Computed values

formula  space group  case  method  remark  ¹⁷⁷Hf principal hyperfine coupling constant (smallest in magnitude) [MHz]  ¹⁷⁷Hf A-tensor eigenvalue of intermediate magnitude [MHz]  principal component of A(¹⁷⁷Hf) with the largest absolute value [MHz]
monoclinic HfO2  P2_1/c  hafnium-site titanium adjacent to oxygen-site sulfur (Ti_Hf–S_O), charge -1, spin 1/2, on the O site with 3 Hf at a mean 2.08 Å, about C1 symmetry, nucleus: Hf with 7 O at 2.04 to 2.25 Å, 3.24 Å from the atom with the most spin  DFT-HSE06  hardly checked against measurements for such a metal; the isotropic part lacks core polarization  7.66  8.37  8.48